Crystal & System & Method & Remark & Result \\
\hline
initially bare GaN(10-10), after replacing 6.1 N per nm² by 3 F each & reaction N(surface) + 3 HF(g) → 3 F(surface) + NH3(g), 0.99 nm² cell & HSE06//r2SCAN+rVV10 & not checked against measurements; a rebuilt layer, which a real surface needn't reach & mean ΔE$_{rxn}$ from zero up to this coverage -2.83 eV; incremental reaction energy, averaged from 4.1 per nm² up to this coverage -2.13 eV \\
initially clean monoclinic WO$_{3}$(001) with 1.8 O atoms per nm² replaced by S & reaction O(surface) + 1/2 S2(g) → S(surface) + 1/2 O2(g), cell area 1.08 nm² & HSE06//r2SCAN+rVV10 & not checked against measurements & mean ΔE$_{rxn}$ from zero up to this coverage 1.80 eV \\
initially bare Rh(111), after adsorbing 5.4 Cl per nm² & reaction HCl(g) → Cl(surface) + 1/2 H2(g), 0.75 nm² cell & r2SCAN+rVV10 & this method missed its lab check; r2SCAN+rVV10's magnetism here may be an artefact & mean ΔE$_{rxn}$ from zero up to this coverage -1.43 eV \\
initially bare Au(100), after adsorbing 3.0 I per nm² & reaction 1/2 I2(g) → I(surface), 1.34 nm² cell & RPBE//r2SCAN+rVV10 & r2SCAN+rVV10 missed its lab check & mean ΔE$_{rxn}$ from zero up to this coverage -0.72 eV; incremental reaction energy, averaged from 0.7 per nm² up to this coverage -0.71 eV \\
initially bare diamond(100), with symmetric dimers (2×1), after adsorbing 7.9 Cl per nm² & reaction HCl(g) → Cl(surface) + 1/2 H2(g), 1.01 nm² cell & HSE06//r2SCAN+rVV10 & r2SCAN+rVV10 missed its lab check on metals; r2SCAN+rVV10's magnetism here may be an artefact & mean ΔE$_{rxn}$ from zero up to this coverage -0.95 eV \\
initially bare monoclinic ZrO$_{2}$ (-111) surface at a HBr coverage of 10.5 nm⁻² & reaction HBr(g) → HBr(surface, split or whole), cell area 1.33 nm² & RPBE//r2SCAN+rVV10 & not checked against measurements; a rebuilt layer, which a real surface needn't reach & mean ΔE$_{rxn}$ from zero up to this coverage -0.27 eV; incremental reaction energy, averaged from 6.8 per nm² up to this coverage 0.23 eV \\
O/GaAs(110) with 0.7 O atoms nm⁻² adsorbed on the originally clean surface & reaction O(g) → O(surface), cell area 1.35 nm² & rev-vdW-DF2//r2SCAN+rVV10 & r2SCAN+rVV10 missed its lab check on metals; a rebuilt layer, which a real surface needn't reach & mean ΔE$_{rxn}$ from zero up to this coverage -5.08 eV \\